Computed values

hybrid DFT (HSE06) predicts that an Y atom occupying a Zr lattice site in Zr2PdAl3 (R-3m) (1 in 8) has a density of states within about 0.4 eV of the Fermi energy of 0.627 states/eV per atom.

r2SCAN+SOC predicts that the (001) surface plane of La2WN4 (Fddd) (13.1 Å film) (remark: doubtful: it includes the strain energy of another functional's geometry) has a γ_surf of 1.03 J/m².

DFT-LDA predicts that Mn4PdNi5 (Pmmm) (remark: doubtful: it includes the strain energy of another functional's geometry) has a formation enthalpy of 0.18 eV per atom.

DFT (r2SCAN) predicts that the (11-20) surface plane of Hg2ZnTe3 (P3m1) (4.5 Å film) has a VBM depth below vacuum of 5.36 eV.

SevenNet-l3i5+D3(BJ) (machine-learned potential) predicts that Cs2MoOF5 (I4mm) has a volume of 21.7 Å^3/atom.

SevenNet-l3i5 (machine-learned potential) gives a neutral vacant S site (site 1 of 2) in Y8CP3S4 (R-3m) (32-atom cell, from the pure elements) an E_form of 3.87 eV.

DFT (r2SCAN) gives the (010) surface plane of Y2ScIn3Se6 (C2/m) (18.0 Å film) an E_vac − E_CBM of 2.97 eV.

DFT-LDA gives the (110) surface plane of Al2CO (I-42d) (9.4 Å film) an E_vac − E_CBM of 4.01 eV.

DFT (PBEsol) predicts that the (001) surface plane of W3GaAl3Ge2 (C2) (13.3 Å film) has a γ_surf of 2.15 J/m².

hybrid DFT (HSE06) gives Rb2MgI4 (I4/mmm) a bulk modulus B_0 of 13 GPa.

hybrid DFT (HSE06) predicts that the (010) surface of Mn2Rh3Ge (Cmmm) (19.2 Å film) has a calculated electronic band gap of 0.00 eV.

optB86b-vdW predicts that a neutral vacant Sn site (site 1 of 3) in TiSn3S5Se3 (P1) (24-atom cell) (remark: doubtful: the average over energy may be far from the value at the Fermi level itself, and can even change the other way) has a density of states within about 0.4 eV of the Fermi energy of 0.327 states/eV per atom.

hybrid DFT (HSE06) predicts that the (100) surface plane of LaFeIrSi2 (I-4m2) (10.2 Å film) (remark: doubtful) has a workfunction of 3.76 eV.

TM gives a sheet of CoSeS (P3m1) (3 layers) a density of states within about 0.2 eV of the Fermi energy of 0.619 states/eV per atom.

optB88-vdW gives a neutral vacant Ti site (site 1 of 3) in NbTi3O8 (Cm) (36-atom cell, from the pure elements) (remark: doubtful: it includes the strain energy of another functional's geometry) an E_form of 6.83 eV.

HISS predicts that Au3Ag (I4/mmm) has a density of states within about 0.2 eV of the Fermi energy of 0.227 states/eV per atom and a mean Fermi speed of 15.42 10⁵ m/s.